Compound, Space group, System, Theory, Result
Au3Cu, Pm-3m, +2% uniaxial strain along [001], EAM (force field), lowest zone-centre optic mode frequency (negative when imaginary) 78.63 cm^-1
orthorhombic Ti₂ZrHfN₄, Pmmm, -, MACE-MPA-0 (machine-learned potential), lowest zone-centre optic mode frequency (negative when imaginary) 81.84 cm^-1
orthorhombic AlGaInSb₃, Imm2, biaxially strained by +2% in the (100) plane, GGA-PBEsol, lowest zone-centre optic mode frequency (negative when imaginary) 43.04 cm^-1
InGaS2, -, "sheet, on the lattice of InGaSe2", PET-OMat-S (machine-learned potential), lowest zone-centre optic mode frequency (negative when imaginary) 52.66 cm^-1
cubic ZnLu₂S₄, Fd3̄m, -, GGA-PBEsol, lowest zone-centre optic mode frequency (negative when imaginary) 47.99 cm^-1
Sr2AlNbO6, P4/mmm, -, SevenNet-l3i5 (machine-learned potential), lowest zone-centre optic mode frequency (negative when imaginary) -38.03 cm^-1
RhCo, Cmmm, -, PET-OMat-S (machine-learned potential), lowest zone-centre optic mode frequency (negative when imaginary) -161.0 cm^-1
Ga2Al2GeO8, C2/m, -, GGA-PBEsol, lowest zone-centre optic mode frequency (negative when imaginary) 151.7 cm^-1; average electronic part of the relative permittivity 3.587; directionally averaged long-wavelength refractive index 1.894
SnSi4Ge5, I-4, -, PET-MAD-S 1.6 (machine-learned potential), lowest zone-centre optic mode frequency (negative when imaginary) 97.85 cm^-1
cubic cesium hexafluorogermanate, Fm3̄m, -, GGA-PBE, lowest zone-centre optic mode frequency (negative when imaginary) 55.47 cm^-1; average electronic part of the relative permittivity 2.018; directionally averaged long-wavelength refractive index 1.421; optical birefringence (extraordinary minus ordinary) 0.000
trigonal AlGaIn₄N₆, P3m1, -, PET-MAD-S 1.6 (machine-learned potential), lowest zone-centre optic mode frequency (negative when imaginary) 52.34 cm^-1
Fe2CoPt2, I4mm, -, PET-OMat-S (machine-learned potential), lowest zone-centre optic mode frequency (negative when imaginary) 66.85 cm^-1
monoclinic InSb₃Se₂Te₄, Cm, -, PET-OMat-S+D3(BJ) (machine-learned potential), lowest zone-centre optic mode frequency (negative when imaginary) 21.72 cm^-1
tetragonal BFN, P4/mmm, -, PET-OMat-S (machine-learned potential), lowest zone-centre optic mode frequency (negative when imaginary) -107.3 cm^-1
CuAu-ordered AlGaAs₂, -, "ε = +2% along [001], all other strain components zero", GFN1-xTB (tight binding), lowest zone-centre optic mode frequency (negative when imaginary) 60.21 cm^-1
orthorhombic Sn₂SbTaO₆, Pmm2, -, SevenNet-0 (machine-learned potential), lowest zone-centre optic mode frequency (negative when imaginary) -215.3 cm^-1